First-principles data

polar orthorhombic (Pca21) HfO2 with Er on 6.25% of the cation sites and compensating vacancies on 1.56% of the O sites, (001) film at -2% biaxial strain, one quasi-random Hf30Er2O63 cell, lowest unconstrained path found for polarization reversal in 32 formula units / HSE06 on r²SCAN+rVV10 geometries (remark: 4f levels left out) / theoretical energy gap (at the transition state) 5.09 eV
HfSSe on GaSe with the S plane at the interface (S-Hf-Se upward), AbbA CaB stacking, site order bottom to top, uppercase = anion, coherently strained layers / rev-vdW-DF2 (remark: not checked against measurements) / theoretical energy gap 0.79 eV